Computed values

Compound & System & Method & Bond length O-O (at the defect) [Å] \\
\hline
fluorite calcium fluoride & O_F-O_F, charge 0, D2h symmetry & HSE06 at r²SCAN's lattice & 1.498 \\